O vacancy in the vicinity of the a-SiO2/a-Hf0.5Zr0.5O2 interface, 5.6 Å into the amorphous Hf0.5Zr0.5O2 from interface 1, at a site bonded to 3 Zr by HSE (remark: one site in one model; the glass itself may hold the carrier; not converged with the cell's size; this method missed its lab check) => unrelaxed trap level (-1 → -2, initial-state geometry) above the valence band top of amorphous Hf0.5Zr0.5O2 5.45 eV, reorganisation energy released in charge state -2 after vertical charge transition from -1 0.68 eV, unrelaxed trap level (-2 → -1, initial-state geometry) above the valence band top of amorphous Hf0.5Zr0.5O2 4.08 eV, reorganisation energy released in charge state -1 after vertical charge transition from -2 0.69 eV, ΔQ = (Σ mi ΔR_i²)^½ between charge states -1 and -2 2.7 amu^½ Å